DFT results

compound  method  remark  result
Pm-3m PbTiO3(100) on I41/a SrWO4(001)  r²SCAN+rVV10  -  work per unit area to separate the interface into two free surfaces 1.19 J m⁻²; shortest nearest-neighbour distance across the interface 2.21 angstrom; dipole-induced potential shift at the interface 0.901 eV
Fm-3m Au(111) on Pm-3m K3OI(100)  r²SCAN+rVV10  this method failed a lab check: work of separation  work per unit area to separate the interface into two free surfaces 0.929 J m⁻²
BaSiF₆(10-10)/Cs₂SnCl₆(100) interface, coincidence cell 2  r²SCAN+rVV10  -  work per unit area to separate the interface into two free surfaces 0.389 J m⁻²; shortest nearest-neighbour distance across the interface 2.89 angstrom; dipole-induced potential shift at the interface 0.667 eV
I4/mmm NbGa3(001) on P63/mmc WB2(0001)  r²SCAN+rVV10  -  work per unit area to separate the interface into two free surfaces 4.58 J m⁻²; shortest nearest-neighbour distance across the interface 2.56 angstrom; work function of NbGa₃ minus that of WB₂ -0.450 eV